tetragonal FeNiAl$_{2}$ (P4/mmm) / hybrid DFT (HSE06) / density of states within about 0.4 eV of the Fermi level 0.253 states/eV per atom
BaMg6Ag2 (P4/mmm) / hybrid DFT (HSE06) / density of states within about 0.4 eV of the Fermi level 0.416 states/eV per atom
La4O (R-3m), Cl substituting for O, 1 in 7 / hybrid DFT (HSE06) / density of states within about 0.4 eV of the Fermi level 0.857 states/eV per atom
β′-Mg$_{9}$Si$_{5}$, Pb$_{Si}$ (site 3 of 3), 1 in 10 / rMS-RPBEl / density of states within about 0.4 eV of the Fermi level 0.120 states/eV per atom
orthorhombic Ta$_{2}$Ru$_{5}$As (Pbam) / DFT (LDA) / density of states within about 0.4 eV of the Fermi level 0.510 states/eV per atom
monoclinic Ti$_{8}$PdSi$_{2}$Sb$_{4}$ (C2), neutral Ar$_{i}$, 30-atom cell / rMS-RPBEl / density of states within about 0.4 eV of the Fermi level 0.771 states/eV per atom
tetragonal cobalt monoboride (CoB) (I4$_{1}$/amd), Mn$_{Co}$, 1 in 16 / DFT (r2SCAN) / density of states within about 0.4 eV of the Fermi level 0.475 states/eV per atom / spin polarisation near the Fermi level -32.34 % / net spin moment of the cell 6.704 μB / largest spin moment on one atom 2.072 μB
rhombohedral Sc$_{2}$BiTe (R$\bar{3}$m) / hybrid DFT (HSE06) / density of states within about 0.4 eV of the Fermi level 0.444 states/eV per atom
rhombohedral Y$_{8}$GaTe$_{4}$S$_{3}$ (R$\bar{3}$m) / rev-vdW-DF2 / density of states within about 0.4 eV of the Fermi level 0.398 states/eV per atom
L11 PtCu (R-3m), In substituting for Pt, 1 in 16 / MS0 / density of states within about 0.4 eV of the Fermi level 0.519 states/eV per atom
tetragonal Sc$_{2}$Cu$_{2}$Zn (P4/mbm), In$_{Zn}$, 1 in 6 / SG4 / density of states within about 0.4 eV of the Fermi level 0.805 states/eV per atom
orthorhombic ordered Sn$_{0.5}$Si$_{1.5}$GeC (Fmm2) / DFT-PBEsol (remark: doubtful) / density of states within about 0.4 eV of the Fermi level 0.229 states/eV per atom
tetragonal LaZnAl (P4/nmm), Ga$_{Al}$, 1 in 8 / r2SCAN+SOC / density of states within about 0.4 eV of the Fermi level 0.690 states/eV per atom
tetragonal NbCu$_{2}$Zn$_{3}$ (P4/mmm), Li$_{Zn}$ (14-fold site), 1 in 12 / hybrid DFT (HSE06) / density of states within about 0.4 eV of the Fermi level 0.292 states/eV per atom
hexagonal ScPt$_{3}$Al$_{2}$ (P6$_{3}$/mmc) / hybrid DFT (HSE06) / density of states within about 0.4 eV of the Fermi level 0.198 states/eV per atom
rhombohedral BiRu$_{2}$AlO$_{6}$ (R3), neutral V$_{Al}$, 40-atom cell / DFT (r2SCAN) / density of states within about 0.4 eV of the Fermi level 0.355 states/eV per atom / spin polarisation near the Fermi level -70.71 % / net spin moment of the cell 11 μB / largest spin moment on one atom 0.987 μB
cubic Ba$_{2}$YHfO$_{6}$ (Fm$\bar{3}$m), substitutional vanadium on the Hf site, 1 in 4 / r2SCAN+rVV10 / density of states within about 0.4 eV of the Fermi level 0.581 states/eV per atom / spin polarisation near the Fermi level -40.84 % / net spin moment of the cell 2.982 μB / largest spin moment on one atom 0.174 μB
orthorhombic ordered Zr$_{2}$Se$_{0.25}$S$_{0.75}$ (Imm2) / DFT-PBEsol (remark: doubtful: the average over energy may be far from the value at the Fermi level itself, and can even change the other way) / density of states within about 0.4 eV of the Fermi level 0.605 states/eV per atom
tetragonal Ba$_{3}$LaIn$_{4}$ (P4/mmm) / HSEsol / density of states within about 0.4 eV of the Fermi level 0.580 states/eV per atom
Ti2Mo4Si5 (C2/c), neutral Ti-on-Si antisite (next to 4 Mo, 2 Si and 4 Ti), 44-atom cell / DFT-PBEsol (remark: doubtful: it relaxed to a cell whose proportions differ from the given one's by over 8%) / density of states within about 0.4 eV of the Fermi level 0.639 states/eV per atom
Ba5Sr4Ca4 (P-1), La substituting for Sr, 1 in 8 / optB88-vdW / density of states within about 0.4 eV of the Fermi level 1.513 states/eV per atom
cubic ordered Ba$_{0.5}$Ca$_{0.5}$Au (Fm$\bar{3}$m), neutral Ca$_{Ba}$, 32-atom cell / DFT-PBEsol / density of states within about 0.4 eV of the Fermi level 0.627 states/eV per atom
diamond cubic elemental tin, Y$_{Sn}$, 1 in 32 / DFT (r2SCAN) (remark: doubtful) / density of states within about 0.4 eV of the Fermi level 0.214 states/eV per atom
LaNi6Si4 (P-6m2), Bi substituting for Si (9-fold site), 1 in 12 / TM / density of states within about 0.4 eV of the Fermi level 0.593 states/eV per atom
hexagonal La$_{2}$PtPdP$_{2}$ (P$\bar{6}$m2), As$_{P}$ (next to 3 Pd), 1 in 8 / DFT-PBEsol / density of states within about 0.4 eV of the Fermi level 0.398 states/eV per atom
TaW3S5Se3 (P3m1) / HSE06+D3(BJ) / density of states within about 0.4 eV of the Fermi level 0.153 states/eV per atom
orthorhombic EuPt$_{2}$Si$_{2}$ (Fmmm) / hybrid DFT (HSE06) / density of states within about 0.4 eV of the Fermi level 0.394 states/eV per atom / largest spin moment on one atom 6.892 μB
CoPtNi3Al3 (Pm) / DFT (r2SCAN) / density of states within about 0.4 eV of the Fermi level 0.580 states/eV per atom
orthorhombic CaNi$_{5}$Al$_{7}$ (Imm2), neutral V$_{Ni}$ (next to 6 Al and 4 Ni), 26-atom cell / DFT (LDA) / density of states within about 0.4 eV of the Fermi level 0.487 states/eV per atom
tetragonal ScZrP$_{2}$ (P4/mmm), As$_{P}$ (next to 2 Sc and 4 Zr), 1 in 16 / DFT (r2SCAN) / density of states within about 0.4 eV of the Fermi level 0.317 states/eV per atom
Ta6NiGe2 (P-62m) / DFT (r2SCAN) (remark: doubtful: the average over energy may be far from the value at the Fermi level itself, and can even change the other way) / density of states within about 0.4 eV of the Fermi level 0.530 states/eV per atom
LaPtAs (P63/mmc), Al substituting for As, 1 in 12 / rev-vdW-DF2 / density of states within about 0.4 eV of the Fermi level 0.365 states/eV per atom